DFT results

- CdCoC2O6 in R-3, Cl substituting for O, 1 in 24: HISS (remark: doubtful) theoretical widest DOS gap near the Fermi level E_F 2.693 eV
- In2Na2S6Si in #9, neutral native sulfur interstitial, 44-atom cell: HISS theoretical widest DOS gap near the Fermi level E_F 3.175 eV, theoretical E_LUMO − E_HOMO 3.175 eV; vs experimental value: undoped In2Na2S6Si (monoclinic, Cc): band gap = 3.27 eV
- O6PbSnTi2 in #38, titanium-site zirconium, 1 in 8: r2SCAN theoretical widest DOS gap near the Fermi level E_F 1.623 eV, theoretical E_LUMO − E_HOMO 1.623 eV
- Rb2RhF6 in P-3m1, K substituting for Rb, 1 in 6: HSE12 (remark: doubtful) theoretical widest DOS gap near the Fermi level E_F 2.924 eV
- CsPbInCl6 in P312, Sn substituting for In, 25% Sn: r2SCANh theoretical widest DOS gap near the Fermi level E_F 1.832 eV, theoretical E_LUMO − E_HOMO 1.094 eV, net spin magnetic moment per cell 1 μ_B, largest single-site spin moment (m_max) 0.341 μ_B
- AlAs2Ga4Sb3 in #8: PBEsol theoretical widest DOS gap near the Fermi level E_F 0.267 eV, theoretical E_LUMO − E_HOMO 0.267 eV
- Br2CaClIn in #63, neutral chlorine monovacancy, 30-atom cell: RS-DDH theoretical widest DOS gap near the Fermi level E_F 2.108 eV, theoretical E_LUMO − E_HOMO 1.887 eV, net spin magnetic moment per cell 1 μ_B, largest single-site spin moment (m_max) 0.107 μ_B
- Ba3Ge2MnO8 in #164, neutral manganese on the germanium site, 28-atom cell: SCAN0 theoretical widest DOS gap near the Fermi level E_F 1.890 eV, theoretical E_LUMO − E_HOMO 0.172 eV, net spin magnetic moment per cell 13 μ_B, largest single-site spin moment (m_max) 4.608 μ_B
- Ga3InN8Sc4 in #156, neutral nitrogen monovacancy (site 3 of 8), 48-atom cell: DD-r2SCANH (remark: doubtful: the k-mesh, or the interpolation on it, may be too coarse) theoretical widest DOS gap near the Fermi level E_F 1.854 eV, net spin magnetic moment per cell 0.500 μ_B, largest single-site spin moment (m_max) 0.077 μ_B
- lithium hexafluorohafnate in #162: GW (G₀W₀@r2SCAN) theoretical widest DOS gap near the Fermi level E_F 12.30 eV, theoretical E_LUMO − E_HOMO 12.30 eV
- CaFeLaO6Sn in #7, oxygen-site nitrogen (site 6 of 6), 1 in 24: HSE06 (remark: not the ground state) theoretical widest DOS gap near the Fermi level E_F 2.102 eV, theoretical E_LUMO − E_HOMO 2.102 eV, net spin magnetic moment per cell 19 μ_B, largest single-site spin moment (m_max) 4.177 μ_B
- CuPN2 in I-42d, Cr substituting for P, 1 in 8: r2SCAN0 theoretical widest DOS gap near the Fermi level E_F 1.639 eV, theoretical E_LUMO − E_HOMO 1.266 eV, net spin magnetic moment per cell 1 μ_B, largest single-site spin moment (m_max) 1.630 μ_B
- I5KSn2 in #69: HSE12 theoretical widest DOS gap near the Fermi level E_F 2.317 eV, theoretical E_LUMO − E_HOMO 2.317 eV
- Mg3In2SnO8 in Cm, neutral O vacancy (site 2 of 8), 28-atom cell: r2SCAN theoretical widest DOS gap near the Fermi level E_F 1.163 eV, theoretical E_LUMO − E_HOMO 0.621 eV
- β-yttrium pyrosilicate in #12, silicon-site ruthenium, 25% Ru: TASK (remark: doubtful) theoretical widest DOS gap near the Fermi level E_F 2.430 eV
- CdZn5S5Se in Cm: HSE06 theoretical widest DOS gap near the Fermi level E_F 2.527 eV, theoretical E_LUMO − E_HOMO 2.527 eV